DFT results

Task: estimate the r²SCAN result for Na₅Mn₂Ni₅O₁₂ (sodium manganese nickel oxide) (C2, No. 5).
Answer: net magnetization 0.62 μB/atom

Q: What does WC give for NbMoCN (P3m1, No. 156) (+1.2% biaxial strain in the (0001) plane)?
A: The average DOS within approximately ±0.2 eV of the Fermi level is 0.356 states/eV per atom.

Q: What does GGA-PBE give for LaSiGeTaO₈ (I4̄m2, No. 119) (-1.5% biaxial strain in the (100) plane)?
A: The hole conductivity effective mass (directional harmonic mean) is 4.249 m_e, the strain energy Es is 7.676 meV/atom and the mean in-plane stress (negative in compression) is -6.685 GPa.

Task: estimate the HSE06@PBE result for La₂S₂Te (I4/mmm, No. 139) (at 2 GPa).
Answer: computed direct gap Eg,dir 1.934 eV